Simulation summary

- orthorhombic Pb<sub>4</sub>SnSeTe<sub>4</sub> in Imm2, uniaxial strain ε = +2.4% along [001]: DFT (PBE) electron effective mass 0.15 m_e
- tetragonal GeO<sub>2</sub> in P4<sub>2</sub>/mnm, keeping the TiO<sub>2</sub> lattice: DFT (PBEsol) mean distance to the nearest neighbour 1.919 Å, mean distance from the Ge site to its 6 nearest neighbours 1.952 Å
- cubic PbTiS<sub>3</sub> in Pm-3m: SCAN density of states within about 0.2 eV of the Fermi level 0.227 states/eV per atom
- orthorhombic Ti<sub>6</sub>BC<sub>3</sub> in Amm2: DFT-LDA density of states within about 0.2 eV of the Fermi level 0.742 states/eV per atom